Calculated properties

## rhombohedral In5P4As (11-20) surface [R-3m, rhombohedral], 7.7 Å thick film
PBEsol results
surface energy σ: 0.7 J/m²

## Cu3SbSe4 [Pmn21], Te substituting for Se (site 1 of 3), 1 in 16
r2SCAN results
ΔE_sub: 0.4 eV

## PtCo2, (110) film, approximately 7 Å thick, {100} in cubic notation
AM05 results
magnetic moment: 1.3 μB/atom

## tetragonal Rh2Ru (001) surface [I4/mmm, tetragonal], 17.0 Å thick film
r2SCAN results
workfunction: 4.8 eV

## monoclinic AuAsTe [P21/c, monoclinic]
TM results
DOS within ~0.4 eV of EF: 0.254 states/eV per atom

## cubic Al3Np [Pm-3m, cubic], neutral V(Np) center, supercell of 32 atoms
PBEsol results
remark: doubtful: the moment doesn't fit the electron count, so bands are partly filled on this k-mesh
total magnetic moment per cell: 4.59 μB
largest atomic spin magnetic moment: 3.496 μB

## AlTi2C MAX phase, Zn(Ti) center, 1 out of 16
PBEsol results
DOS within ~0.4 eV of EF: 0.472 states/eV per atom

## triclinic PbIn7O12 [P1, triclinic], middle pair
vdW-DF2 results
calculated width of the largest electronic gap close to EF: 0.627 eV
calculated E_LUMO − E_HOMO: 0.627 eV